According to r2SCAN meta-GGA, PbSnSSe (P21/m) has a mean bond length at the S site for 6-fold coordination of 2.982 Å.
At the r2SCAN meta-GGA level, tetragonal Os3V2 (I4/mmm) shows a ρ_calc of 16.19 g/cm³, an average nearest-neighbour interatomic distance of 2.529 Å, a cell parameter a of 2.991 Å, a c-axis lattice parameter of 15.42 Å and a mean first-shell distance at the Os site of 2.673 Å.
At the r2SCAN meta-GGA level, orthorhombic Mo3ReV4 (Fmmm) shows a lowest optical phonon frequency at Γ (imaginary shown as negative) of 158.8 cm^-1.
At the WC level, SrMg2InSn (I4mm) (+5.4% shear strain between [110] and [001]) shows a N(E) within ~0.2 eV of E_F of 0.278 states/eV per atom.
At the r2SCAN meta-GGA level, rhombohedral CaBaTe2 (R-3m) shows a cell volume per atom of 38.0 Å^3/atom.
At the r2SCAN+SOC level, tetragonal HfZrCN (I-4m2) shows a cell volume per atom of 12.3 Å^3/atom.
According to DFT-LDA, AuAlSe2 (P-4m2) (remark: without LO-TO splitting) has a top zone-centre optical mode of 292 cm^-1.
At the DFT (PBEsol) level, SrCaAg2P2 (P-3m1) shows a cell volume per atom of 21.3 Å^3/atom.
At the DD-r2SCANH level, tetragonal Zn2CdMg5O8 (P4/mmm) (at p = 5 GPa) shows a computed VBM–CBM gap of 3.73 eV.
At the MACE-MPA-0 (machine-learned potential) level, 2H delafossite AlCuO2 ((10-10) plane strained biaxially by +1.6%, remaining dimensions unchanged) shows a lowest optical phonon frequency at Γ (imaginary shown as negative) of 79.63 cm^-1.
At the HSE06 hybrid DFT level, orthorhombic SnZn2Ti2 (Cmmm) (remark: without LO-TO splitting) shows a top zone-centre optical mode of 279 cm^-1.
According to SG4, rhombohedral Ga2Zn3Se6 (R3) (+2% [0001] uniaxial strain) has a cell volume per atom of 23.6 Å^3/atom.